DFT results

TiCp(OMe)3 adsorbed on α-cristobalite SiO2(101) with 4.9 single silanols per nm², undissociated, 0.61 molecules/nm² / ωB97M-V//r²SCAN+rVV10 (remark: the same calculation in r2SCAN+rVV10 missed its lab check) / adsorption energy E_ads (negative = exothermic) -1.27 eV